Simulation summary

Calculations on N2H4/Ru(10-15) precovered with dmbd at a density of 1.2 nm⁻² (1.69 nm² cell, dmbd: 2,3-dimethylbutadiene) with r2SCAN+rVV10//rev-vdW-DF2 (remark: the same calculation in rev-vdW-DF2 missed its lab check on clean surfaces) yield an adsorption energy (negative if bound) of -2.06 eV.
With r2SCAN+rVV10//rev-vdW-DF2, we obtain for H2O on the (110) surface of molybdenum precovered with 12.5 CO species per nm² (1.12 nm² cell) (remark: the same calculation in rev-vdW-DF2 missed its lab check on clean surfaces) an adsorption energy (negative if bound) of -0.98 eV and a change in adsorption energy from the clean surface (positive if weaker) of -0.19 eV.